Calculated properties

isolated slab with 10 metal-atom layers built from bulk ferroelectric Pca21 Hf<sub>0.5</sub>Zr<sub>0.5</sub>O<sub>2</sub> in the (111) orientation, spontaneous polarization along c, Hf/Zr/Hf/Zr plane sequence, bare slab | one-shot HSE06 on r2SCAN+rVV10 orbitals and geometries (remark: not checked against measurements) | polymorph energy of the bulk from which the slab was cut, measured from the monoclinic (P21/c) bulk 66.1 meV per cation
TS for the homogeneous vapor-phase exchange of ligands that converts NbBr<sub>5</sub> and SiH(CH<sub>3</sub>)<sub>3</sub> into NbHBr<sub>4</sub> and SiBr(CH<sub>3</sub>)<sub>3</sub>, S = 0 pathway | ωB97X-D3(BJ) | imaginary-mode wavenumber (magnitude) 146 1/cm | bond length d_Nb–Si of the additional bond between the two reacting species 3.37 Å | Mayer bond order for the additional inter-reactant Nb-Si bond 0.17 | net Hirshfeld charge on the first reactant moiety -0.08 e
first transition state in the aqueous cleavage of the Si-O bond of SiH(CH3)2-OSiH3 (a cluster model of a silylated oxide or low-k film) by water (helped by H3PO4), 3 further explicit waters, etchant at 1 mol/L, associative path; at this point: Si-O forms and 2 H transfers | ωB97M-V/SMD//B3LYP-D4 | Wiberg bond index of the Si–O bond to the leaving group 0.46 | q<sub>IAO</sub>(central Si) 1.33 e | IAO atomic charge on the departing O atom -0.89 e | WBI(Si–O, forming) 0.26
h-BN (P6<sub>3</sub>/mmc), pair made of boron-site silicon and boron-site silicon, at the measured lattice, charge +1, spin 1/2, about C1 symmetry, nucleus: N with 2 B at 1.43 Å and 1 Si at 1.69 Å, 1.69 Å from the atom with the most spin | DD-PBE0 on HSE06 geometries | ¹⁴N isotropic hyperfine coupling constant 20.1 MHz | ¹⁴N dipolar HFCC A<sub>dip</sub> (A∥ = A<sub>iso</sub> + 2A_dip) 3.18 MHz | ¹⁴N nuclear quadrupole coupling constant -1.17 MHz | integrated spin magnetization in the atom's Voronoi volume 0.058 electrons
bilayer of SnSSe (S-Sn-Se from the bottom) in AbC BcA stacking, registry given bottom first, anions in caps | HSE06-D3(BJ) on r2SCAN+rVV10 geometries (remark: not checked against measurements; sensitive to the layer spacing, which this method didn't relax) | ΔE<sub>stack</sub> vs. AbC AbC 21.37 meV per unit cell
a-SiO<sub>2</sub> with an areal fluorine density of 4.1×10¹⁴ cm⁻², etch step (*O)3SiF + Cl(g) → (*O)2SiClF + *O• (Cl• breaking the Si-O back bond, from the Si side), starting geometry around one Si atom: Si-F bond of 1.56 Å, Si-O bonds of 1.61, 1.62 and 1.63 Å, in a cell of 1.45 nm² | transition-state theory on rev-vdW-DF2//r2SCAN+rVV10 (remark: r2SCAN+rVV10 missed its lab check on barriers; one patch of a glass that a learned potential made; one site of one small amorphous model; semilocal DFT tends to lower or remove radicals' barriers; the surface is metastable, as it has a lower form) | log10 k<sub>ads</sub>→TS (s⁻¹) at 25 °C, adsorbed state as reactant -4.7 | log10 k<sub>ads</sub>→TS (s⁻¹) at 250 °C, adsorbed state as reactant 2.6 | log10 k<sub>ads</sub>→TS (s⁻¹) at 600 °C, adsorbed state as reactant 6.4
cubic diamond (C), substitutional yttrium impurity, total magnetic moment 0 μB for q = +1 and 1 μB for q = 0 | HSE06 (remark: the spin is unsure; may be a broken-symmetry spin state; such values missed their lab check) | reorganization energy in charge state +1, from the optimized geometry of charge state 0 0.09 eV | Huang–Rhys factor in charge state +1, starting from the geometry of charge state 0 1.1 | effective phonon frequency ħΩ for charge state +1 in the +1/0 configuration coordinate diagram 79 meV | reorganization energy in charge state 0, from the optimized geometry of charge state +1 0.09 eV | Huang–Rhys factor in charge state 0, starting from the geometry of charge state +1 1.1 | effective phonon frequency ħΩ for charge state 0 in the +1/0 configuration coordinate diagram 80 meV
β-phase Ga<sub>2</sub>O<sub>3</sub>(-201) with an amorphous SiO<sub>2</sub> overlayer, O atom (bonded to 3 Ga at 1.89 to 1.93 Å; 3.0 Å from the defect's centre; 1.4 Å into the β-Ga2O3 from the interface) at interstitial H (charge -1; 1.1 Å into the β-Ga2O3 from the interface) in a stack | r2SCAN ΔSCF on HSE06 geometries (remark: atoms' shifts narrowly missed their lab check; one small model of the interface; includes a wider rearrangement of the stack; a lower structure may be missing) | O 1s core-level shift (CLS) relative to the mean line inside the defect-free β-Ga<sub>2</sub>O<sub>3</sub> -1.23 eV
AlAs, arsenic vacancy, total magnetic moment 1 μB for q = 0 and 0 μB for q = -1 | HSE06 + one-dimensional multiphonon theory (remark: one charge is never the lowest (negative U); other routes probably dominate; such values missed their lab check badly, and real capture can be far faster) | electron capture cross section by direct multiphonon emission at 300 K for the defect in charge state 0 3.6e-20 cm² | electron capture cross section by direct multiphonon emission at 150 K for the defect in charge state 0 1.7e-20 cm² | electron capture cross section by direct multiphonon emission at 450 K for the defect in charge state 0 4.5e-20 cm² | electron capture coefficient C<sub>n</sub> at 300 K by direct multiphonon capture, initial charge state 0 7.1e-13 cm³/s | thermal activation energy of σ<sub>n</sub> near 300 K, electron capture at q = 0 0.02 eV
non-crystalline Ga<sub>2</sub>O<sub>3</sub>, O atom (bonded to 3 Ga; 2.91 Å from the defect) at interstitial H (charge +1; as a hydroxyl; nearest metals Ga at 2.4 Å, Ga at 2.5 Å, Ga at 3.0 Å, Ga at 3.1 Å and Ga at 3.2 Å) | r2SCAN (remark: such values missed their lab check; a learned potential made the glass) | ¹⁷O C_Q 5.84 MHz | EFG tensor asymmetry 0.24
amorphous In-Ga-O with In:Ga = 1:5, O atom (bonded to 3 Ga; 2.72 Å from the defect) at an O vacancy holding one H (charge +1; as H on metal; the missing O was bonded to 1 In and 2 Ga; nearest metals Ga at 1.7 Å, In at 2.2 Å, Ga at 2.8 Å, Ga at 3.0 Å and Ga at 3.3 Å) | r2SCAN (remark: not checked against measurements; a learned potential made the glass; includes a lasting rearrangement of the glass; without the cell's charged background, about 0.2 eV higher per unit of positive charge; with the core hole its sign may differ) | O 1s binding energy shift in the initial-state approximation, relative to the O mean in the pristine film 0.28 eV | defect-induced initial-state shift in the O 1s binding energy of the same atom -0.03 eV
the first transition state in the aqueous cleavage of the Si-N bond of SiF3-NHBH2 (a cluster model of SiBN) by HF, 3 further explicit waters, etchant at 1 mol/L, associative path; at this point: Si-F forms and 2 H transfers | ωB97M-V/SMD//B3LYP-D4 | Wiberg bond index of the Si–N bond to the leaving group 0.76 | q<sub>IAO</sub>(central Si) 2.07 e | IAO atomic charge on the departing N atom -0.99 e | WBI(Si–F, forming) 0.12
In substituted at the Zr position in non-crystalline Zr<sub>41</sub>Si<sub>11</sub>N<sub>48</sub>, sample mean, one value per site | PBEsol on r2SCAN geometries (remark: not checked against measurements; a learned potential made the glass; some hops differ from the host atom's; other atoms move most in some hops; sites were chosen for an easy hop of the host's atom) | activation energy of the vacancy hop relative to that of Zr itself (difference in barriers minus vacancy binding) -1.55 eV
Ni(acac)2 adsorbed on Al-terminated NiAl(100), acac: acetylacetonate | RPBE//rev-vdW-DF2 (remark: the same calculation in rev-vdW-DF2 missed its lab check) | binding energy to the surface (negative if bound) -3.77 eV | E<sub>form</sub> using solid Ni and CH<sub>4</sub>, H<sub>2</sub>O and H<sub>2</sub> gases as references 9.09 eV
tetragonal ordered AlSb<sub>0.5</sub>As<sub>0.5</sub> (P-4m2), aluminum-site molybdenum, ordered phase of the alloy | r2SCAN+rVV10 with HSE06 band edges | zero-phonon line energy E<sub>ZPL</sub> for capture of a hole by the defect with charge 0 0.70 eV | lattice reorganization energy λ (h⁺ capture, initial q = 0) 0.23 eV | average phonon energy for hole capture in charge state 0 24 meV | HR factor S, lower limit (h⁺ capture, charge state 0) 9.5 | classical barrier for nonradiative hole capture in charge state 0 0.24 eV | FWHM at 300 K of the luminescence from hole capture by a centre of charge 0 0.26 eV
parallel bilayer GaS sliding from the AbbA BccB to the AbbA CaaC configuration, -4% equibiaxial strain, bottom-up stacking notation, uppercase anions | LDA (remark: not checked against measurements) | monolayer (1L) 2D stiffness C11 121.0 N/m | monolayer (1L) 2D stiffness C12 36.5 N/m